Simulation summary

a free-standing (101) film of 8 cation layers cut from polar orthorhombic (Pca21) HfO2, polar axis c, with 3 H2O taken up on each face and 1 × (H⁺ taken off on the positive face and H⁺ added on the negative face) per 36 Å² cell | r2SCAN+rVV10 (remark: not checked against measurements) | mean Bader charge of the cations in cation layer 1 from the face the polarization points toward 2.66 e | mean Bader charge of the cations in cation layer 2 from the face the polarization points toward 2.67 e | mean Bader charge of the cations in cation layer 3 from the face the polarization points toward 2.66 e | mean Bader charge of the cations in cation layer 4 from the face the polarization points toward 2.66 e | mean Bader charge of the cations in cation layer 5 from the face the polarization points toward 2.66 e | mean Bader charge of the cations in cation layer 6 from the face the polarization points toward 2.66 e
free-standing Hf$_{0.5}$Zr$_{0.5}$O$_2$ slab (parent phase: monoclinic P21/c, orientation: ($\bar{1}$11), cation layers: 5), alternating Hf and Zr planes, 1 H$_2$O adsorbed per 44 Å² cell on each surface | r2SCAN+rVV10 (remark: not checked against measurements; sensitive to the arrangement of H) | mean cation q$_{Bader}$ (cation layer 1 from the higher-E$_{vac}$ face) 2.66 e | mean cation q$_{Bader}$ (cation layer 2 from the higher-E$_{vac}$ face) 2.67 e | mean cation q$_{Bader}$ (cation layer 3 from the higher-E$_{vac}$ face) 2.66 e | mean cation q$_{Bader}$ (cation layer 4 from the higher-E$_{vac}$ face) 2.66 e | mean cation q$_{Bader}$ (cation layer 5 from the higher-E$_{vac}$ face) 2.65 e